Simulation summary

* wurtzite LiCl, partner: Li(001): DFT (r2SCAN) work of adhesion Wad on Li(001) (r2SCAN) 0.23 J/m^2, wetting ratio with the lithium (001) surface calculated using the r²SCAN meta-GGA 0.25, specific interfacial energy in contact with lithium (001) using the r2SCAN functional 0.48 J/m^2